First-principles data

tetragonal Co3Ag2Cu2 (I4mm) / MACE-MPA-0 (machine-learned potential) / Hill shear modulus: 49.12 GPa / Hill-averaged Young's modulus: 130.1 GPa / elastic constant C11: 209.3 GPa / elastic constant C12: 62.25 GPa / elastic constant C13: 107.3 GPa / elastic constant C33: 140.2 GPa
cubic NbWCrMn (F-43m), neutral Va_W defect, 32-atom cell / DFT-r2SCAN / mean radial shift ⟨Δr⟩ of the defect's first neighbours (negative if inward): 0.054 Å / displacement d_max of the most displaced host atom: 0.077 Å